formula; system; theory; remark; result
amorphous Si3N4 with 4.3 NH2 and 4.3 NH per nm²; bis(ethylcyclopentadienyl)ruthenium adsorbed, 1.16 nm² cell; r²SCAN+rVV10; "crowded by its periodic images; one patch of a glass that a learned potential made; the slab has a lower form"; "shortest distance from the molecule's H to the surface's Si 2.65 Å; net Bader charge of the adsorbed molecule -0.01 e"
bare Si(100), with buckled dimers (p(2×2)); methylsilane adsorbed, 1.18 nm² cell; r²SCAN+rVV10; -; "shortest distance from the molecule's H to the surface's Si 1.76 Å; elongation of the molecule's most stretched Si-H bond on adsorption 5 %"
OH-terminated amorphous SiO2 (4.1 OH nm⁻²); "(cyclopentadienyl)tris(dimethylamido)hafnium adsorbed on a full inhibitor layer of trimethoxy(phenyl)silane (bound by SiPh(OMe)3 + H* → SiC8H11O2* + CH4O; 2.1 per nm²), less one molecule per cell,, supercell area of 1.45 nm²"; r²SCAN+rVV10; "one patch of a glass that a learned potential made; the reference layer relaxed to a lower form; the slab has a lower form"; "shortest distance from the molecule's H to the surface's Si 3.03 Å; height of the precursor's Hf above the undisturbed layer's top heavy atom -1.1 Å; net Bader charge of the adsorbed molecule 0.02 e"